DFT results

formula, space group, system, theory, "minimum optical mode frequency at Γ from a machine-learning force field (MLFF, imaginary modes negative) [cm⁻¹]", highest zone-centre mode wavenumber from an ML force field neglecting LO/TO splitting [cm⁻¹], "lowest cell-doubling zone-boundary phonon frequency (MLIP, imaginary modes shown as negative) [cm⁻¹]", "most negative phonon frequency (MLIP, 0 if no imaginary modes) [cm⁻¹]", highest phonon frequency from a machine-learned interatomic potential [cm⁻¹], first moment of the normalised phonon DOS from a machine-learned potential [cm⁻¹]
Mo6CuGe, No. 200, element: Ge, "a learned potential, harmonic, on a structure that the potential relaxed and DFT didn't", 144, 283, 95, 0, 301, 192
K3CuIn4Se8, No. 4, -, "a learned potential, harmonic, on a structure that the potential relaxed and DFT didn't", 35, 256, 20, 0, 258, 127